Computed values

- Cs9Ag3As2I6 [R-3m]: HSE calculated band gap 2.28 eV
- Li2PaI6 [P-31c]: r2SCAN+rVV10 (remark: the magnetic order is undecided) maximum magnetic moment on an individual atom 1.04 Bohr magnetons, volume magnetization μ0M 0.00 T, energetic preference for ferromagnetism over the lowest-lying alternative ordering 0.0 meV per magnetic atom
- Ni3IrN [Pm-3m]: r²SCAN ρ 12.08 g/cm^3, E_compound − E_competing phases 192 meV/atom, atomization energy per atom 4.99 eV/atom, density of states at the Fermi level 0.94 per eV per atom
- Cu3OCl2(112) [Imm2]: r²SCAN surface energy 0.24 J/m^2